{"formula": "Si–Cl bond cleavage by F⁻ in SiH(SiH3)2–Cl (a cluster model of halogen-etched silicon) in aqueous solution", "case": "associative pathway, 3 additional explicit waters, etchant concentration 1 mol/L", "xc": "ωB97M-V/SMD//B3LYP-D4", "remark": "this method missed its lab check; no saddle was found, so a constrained structure stands in for it", "ΔE(TS2, Si–Cl cleavage) relative to separated reactants [kJ/mol]": -98.3}